Calculated properties

formula	symmetry	functional	result
Mg2PbHgTe4	#156	TASK	electron effective mass m* 0.19 mₑ
KAlMo2O8	#164	LC-ωPBE	volume per atom 15.9 Å³/atom
Ag2In2Se3Te	C2	SevenNet-l3i5 (machine-learned potential)	volume per atom 30.4 Å³/atom
Sc2YAlN4	P3m1	HSE06	calculated band gap Eg 2.82 eV
AgRhPbS4	#74	r2SCAN	formation enthalpy -0.41 eV/atom
Ta2AlC	#160	PBEsol	formation enthalpy -0.57 eV/atom
InB3As2Sb2	#160	HSE06	volume per atom 19.1 Å³/atom
Ti2Mo	#69	PET-OMat-S (machine-learned potential)	volume per atom 16.6 Å³/atom